Calculated properties

orthorhombic LaFeCoAsN in #36 | optPBE-vdW (remark: doubtful: it includes the strain energy of another functional's geometry) | excess enthalpy over a mechanical mixture of Cmcm LaCo2AsN and Cmcm LaFe2AsN: 7.187 meV/atom